formula & case & method & remark & C_Q (e²qQ/h) of ¹⁷O [MHz] \\
\hline
amorphous InGaZnO4 of low density (5.53 g/cm³) & O atom (bonded to 1 In, 1 Ga and 1 Zn; 2.69 Å from the defect) at an O vacancy holding one H (charge +1; as H on metal; the missing O was bonded to 2 In, 1 Ga and 1 Zn; nearest metals Ga at 1.7 Å, Zn at 2.0 Å, In at 2.6 Å, In at 2.9 Å and Ga at 3.2 Å) & LAK on r2SCAN geometries & such values missed their lab check; a learned potential made the glass & 5.25 \\